Calculated properties

Q: What does GGA-PBEsol give for Ga4Sn3Pb (#121) (remark: without LO-TO splitting)?
A: The top optical phonon is 168 cm⁻¹.